Simulation summary

formula, symmetry, system, functional, result
SrPb2Te3, P-3m1, -, vdW-DF2, formation enthalpy -0.98 eV atom⁻¹
TiNbCo6, Fm-3m, -, PBEsol, electronic DOS in a window of about ±0.2 eV centered on the Fermi energy 1.160 states/eV per atom; VRH shear modulus G 134.6 GPa; Young's modulus (Voigt–Reuss–Hill average) 342.7 GPa; elastic stiffness coefficient c11 369.4 GPa; elastic stiffness coefficient c12 192.4 GPa; elastic stiffness coefficient c44 178.4 GPa
ZrNiGa, "P63/mmc, no. 194", -, r²SCAN, electronic DOS in a window of about ±0.2 eV centered on the Fermi energy 0.886 states/eV per atom
ZrZn2Ga, "P63/mmc, no. 194", cell parameters taken from ZrCu2Ga, r²SCAN, ⟨d_NN⟩ 2.568 Å; average distance from the Zn site to its 11 nearest neighbors 2.679 Å
Hg5SSeTe3, R3m, +0.8% biaxial strain in the (0001) plane, SOGGA, calculated VBM–CBM gap 0.00 eV
AlGa4NP4, R3m, -1.5% biaxial strain in the (0001) plane, r²SCAN, calculated smallest direct gap 0.523 eV
ordered AgScTe1.5Se0.5, "Pc, no. 7", -, r2SCAN0, calculated VBM–CBM gap 3.25 eV
Tl2PBi, "I-42d, no. 122", sheared by +3% between the [001] and [110] axes, HSE06, calculated VBM–CBM gap 0.00 eV